First-principles data

bare, unpassivated amorphous InGaZnO4, surface Zn atom (bonded to 4 O; 1.8 Å below the adsorbate-free surface's top heavy atom) beside reacted AlMe2Cl (split into CH3AlCl (on O) and CH3 (on O)), 0.86 nm⁻² coverage by HSE06 ΔSCF on r²SCAN+rVV10 geometries (remark: its lab check passed, but had no case like this; one small patch, and a learned potential made the glass; other products may be lower) → core-level Zn 2p3/2 binding-energy shift (relative to the substrate's own line) 0.13 eV
(0001)-oriented wurtzite-phase ZnO, surface-hydroxylated to 5.6 bridging OH groups/nm², surface Zn atom (bonded to 3 O, and to Cl of the adsorbate; 1.3 Å below the adsorbate-free surface's top heavy atom; one of 2 alike) beside the adsorbed product of the step O-H* + HfCl4 → O-HfCl3* + HCl, 0.92 nm⁻² coverage by r²SCAN ΔSCF on r²SCAN+rVV10 geometries (remark: its lab check passed, but had no case like this; the slab has an unscreened polarization field; the slab's own field lowers the top's lines by roughly 0.2 eV against the substrate's; the product may have lower forms) → core-level Zn 2p3/2 binding-energy shift (relative to the substrate's own line) 0.30 eV, initial-state part of the Zn 2p3/2 shift (relative to the substrate's own line) 0.25 eV